r2SCAN+rVV10 run on Zn2CdSe3(22-1) (Cc) finished: surface energy = 0.66 J/m2